r²SCAN+U run on orthorhombic perovskite NaFeF3 finished: elastic tensor component C11 = 123 GPa, elastic tensor component C12 = 51.7 GPa, elastic tensor component C13 = 64.7 GPa, elastic tensor component C22 = 106 GPa, elastic tensor component C23 = 43.7 GPa, elastic tensor component C33 = 97.8 GPa
r2SCAN run on YRh2PdB in P4/mmm finished: elastic tensor component C11 = 328 GPa, elastic tensor component C12 = 129 GPa, elastic tensor component C13 = 106 GPa, elastic tensor component C33 = 325 GPa, elastic tensor component C44 = 54.5 GPa, elastic tensor component C66 = 89.1 GPa
r2SCAN run on La6Mg23Se in Fm-3m finished: elastic tensor component C11 = 61.2 GPa, elastic tensor component C12 = 30.7 GPa, elastic tensor component C44 = 32.3 GPa
r2SCAN run on Ca2Mg3Pt2 in C2/m finished: elastic tensor component C11 = 82.8 GPa, elastic tensor component C12 = 41.8 GPa, elastic tensor component C13 = 36.8 GPa, elastic tensor component C22 = 96.2 GPa, elastic tensor component C23 = 54.3 GPa, elastic tensor component C33 = 90.7 GPa
r2SCAN run on Ir2NiGa in P4/mmm finished: elastic tensor component C11 = 446 GPa, elastic tensor component C12 = 119 GPa, elastic tensor component C13 = 223 GPa, elastic tensor component C33 = 342 GPa, elastic tensor component C44 = 166 GPa, elastic tensor component C66 = 45.6 GPa
r2SCAN run on Sc3Co2Ga4 in C2/m finished: elastic tensor component C46 = 1.2 GPa
r2SCAN run on Zr3Rh2AuAl3 in P-62m finished: elastic tensor component C11 = 251 GPa, elastic tensor component C12 = 101 GPa, elastic tensor component C13 = 123 GPa, elastic tensor component C33 = 197 GPa, elastic tensor component C44 = 86.4 GPa
r²SCAN+U run on Ba3Fe2IrO9 in P-3m1 finished: elastic tensor component C11 = 258 GPa, elastic tensor component C12 = 95.4 GPa, elastic tensor component C13 = 74.5 GPa, elastic tensor component C33 = 267 GPa, elastic tensor component C44 = 56.8 GPa, elastic tensor component C14 = 25.4 GPa
r2SCAN run on YBiO4 in I4_1/a (remark: elastically unstable) finished: elastic tensor component C16 = 42.4 GPa
r²SCAN+rVV10 run on Bi8S3 in R-3m finished: elastic tensor component C11 = 87.3 GPa, elastic tensor component C12 = 31.3 GPa, elastic tensor component C13 = 26.7 GPa, elastic tensor component C33 = 34.0 GPa, elastic tensor component C44 = 21.5 GPa, elastic tensor component C14 = -11.7 GPa
r2SCAN run on Sc4PdAg2Ga in R-3m finished: elastic tensor component C11 = 150 GPa, elastic tensor component C12 = 75.3 GPa, elastic tensor component C13 = 62.3 GPa, elastic tensor component C33 = 163 GPa, elastic tensor component C44 = 34.9 GPa, elastic tensor component C14 = -14.0 GPa
r2SCAN run on CsCaCuH4 in P21/m finished: elastic tensor component C11 = 49.0 GPa, elastic tensor component C12 = 13.5 GPa, elastic tensor component C13 = 11.1 GPa, elastic tensor component C22 = 48.3 GPa, elastic tensor component C23 = 13.3 GPa, elastic tensor component C33 = 49.8 GPa
r2SCAN run on BaSr4In2 in R-3m finished: elastic tensor component C11 = 36.4 GPa, elastic tensor component C12 = 18.0 GPa, elastic tensor component C13 = 10.4 GPa, elastic tensor component C33 = 38.1 GPa, elastic tensor component C44 = 13.3 GPa, elastic tensor component C14 = 1.5 GPa
r2SCAN run on BaIrIn2 in Cmcm finished: elastic tensor component C44 = 30.3 GPa, elastic tensor component C55 = 53.0 GPa, elastic tensor component C66 = 25.3 GPa
r2SCAN run on Sr2In3 in Fdd2 finished: elastic tensor component C44 = 23.8 GPa, elastic tensor component C55 = 21.9 GPa, elastic tensor component C66 = 32.4 GPa
r2SCAN run on ZrRh4Zn3 in P4/mmm finished: elastic tensor component C11 = 303 GPa, elastic tensor component C12 = 114 GPa, elastic tensor component C13 = 156 GPa, elastic tensor component C33 = 271 GPa, elastic tensor component C44 = 96.6 GPa, elastic tensor component C66 = 63.9 GPa
r2SCAN run on V4Si2N in Pbam finished: elastic tensor component C44 = 126 GPa, elastic tensor component C55 = 145 GPa, elastic tensor component C66 = 176 GPa
r2SCAN run on V3SbO9 in Cc finished: elastic tensor component C46 = 5.6 GPa
r2SCAN run on AgB3O5 in Pna2_1 finished: elastic tensor component C44 = 65.5 GPa, elastic tensor component C55 = 88.2 GPa, elastic tensor component C66 = 23.9 GPa
r²SCAN+rVV10 run on C12H22Si2 in P2_1/c finished: elastic tensor component C44 = 10.1 GPa, elastic tensor component C55 = 5.9 GPa, elastic tensor component C66 = 4.2 GPa, elastic tensor component C15 = -0.5 GPa, elastic tensor component C25 = -1.2 GPa, elastic tensor component C35 = -1.0 GPa
r2SCAN run on Cu2InSe2S in Cc finished: elastic tensor component C44 = 16.3 GPa, elastic tensor component C55 = 19.5 GPa, elastic tensor component C66 = 26.2 GPa, elastic tensor component C15 = 9.5 GPa, elastic tensor component C25 = -9.0 GPa, elastic tensor component C35 = 0.0 GPa
r²SCAN+U run on Mg2ScWO6 in P1 finished: elastic tensor component C44 = 91.7 GPa, elastic tensor component C55 = 88.2 GPa, elastic tensor component C66 = 88.2 GPa, elastic tensor component C14 = 1.1 GPa, elastic tensor component C15 = -5.1 GPa, elastic tensor component C16 = 3.0 GPa
r²SCAN+rVV10 run on CuAsO4 in C2/m finished: elastic tensor component C44 = 105 GPa, elastic tensor component C55 = 51.8 GPa, elastic tensor component C66 = 62.8 GPa, elastic tensor component C15 = -38.0 GPa, elastic tensor component C25 = -33.1 GPa, elastic tensor component C35 = -32.8 GPa
r²SCAN+U run on LiFe(AsO4)(OH) in P-1 finished: elastic tensor component C44 = 62.6 GPa, elastic tensor component C55 = 50.5 GPa, elastic tensor component C66 = 40.2 GPa, elastic tensor component C14 = 0.5 GPa, elastic tensor component C15 = 4.5 GPa, elastic tensor component C16 = -13.0 GPa
r2SCAN run on InHf2(PO4)3 in R-3c finished: elastic tensor component C11 = 181 GPa, elastic tensor component C12 = 90.2 GPa, elastic tensor component C13 = 110 GPa, elastic tensor component C33 = 200 GPa, elastic tensor component C44 = 80.6 GPa, elastic tensor component C14 = -14.5 GPa
r2SCAN run on Ta5CrRu4 in P4/mmm finished: elastic tensor component C11 = 456 GPa, elastic tensor component C12 = 152 GPa, elastic tensor component C13 = 184 GPa, elastic tensor component C33 = 370 GPa, elastic tensor component C44 = 83.0 GPa, elastic tensor component C66 = 86.3 GPa
r2SCAN run on AgCrTiS4 in P2/m finished: elastic tensor component C11 = 128 GPa, elastic tensor component C12 = 39.2 GPa, elastic tensor component C13 = 33.0 GPa, elastic tensor component C22 = 143 GPa, elastic tensor component C23 = 36.6 GPa, elastic tensor component C33 = 78.7 GPa
r²SCAN+rVV10 run on C3H8Cl5N2NaO2Os in P-1 finished: elastic tensor component C44 = 7.2 GPa, elastic tensor component C55 = 8.7 GPa, elastic tensor component C66 = 4.7 GPa, elastic tensor component C14 = -2.0 GPa, elastic tensor component C15 = 2.8 GPa, elastic tensor component C16 = -1.0 GPa
r²SCAN+rVV10 run on C18H30O2 in P-1 finished: elastic tensor component C24 = 2.7 GPa, elastic tensor component C25 = -0.7 GPa, elastic tensor component C26 = -0.1 GPa, elastic tensor component C34 = 0.0 GPa, elastic tensor component C35 = 1.1 GPa, elastic tensor component C36 = -0.7 GPa
r2SCAN run on La2Ir2Al in C2/c finished: elastic tensor component C11 = 142 GPa, elastic tensor component C12 = 87.0 GPa, elastic tensor component C13 = 84.7 GPa, elastic tensor component C22 = 133 GPa, elastic tensor component C23 = 90.8 GPa, elastic tensor component C33 = 146 GPa
r2SCAN run on Hf3CuO in Cmcm finished: elastic tensor component C11 = 285 GPa, elastic tensor component C12 = 127 GPa, elastic tensor component C13 = 103 GPa, elastic tensor component C22 = 254 GPa, elastic tensor component C23 = 115 GPa, elastic tensor component C33 = 298 GPa
r2SCAN run on Cu3In2(PO4)4 in P21/c finished: elastic tensor component C11 = 154 GPa, elastic tensor component C12 = 83.7 GPa, elastic tensor component C13 = 34.8 GPa, elastic tensor component C22 = 205 GPa, elastic tensor component C23 = 71.4 GPa, elastic tensor component C33 = 153 GPa